[r2SCAN+rVV10] thallium plutonium hafnium selenide (Tl2Pu2HfSe6) (C2/m, No. 12): average electron effective mass = 7.10 m_e